Calculated properties

When Ba4CuAuO4Cl2 (C2/m) is calculated with revTPSS (remark: doubtful: it includes the strain energy of another functional's geometry), the energy relative to the composition-weighted average of Ba2AuO2Cl and Ba2CuO2Cl in their R-3m forms is 0.238 meV/atom.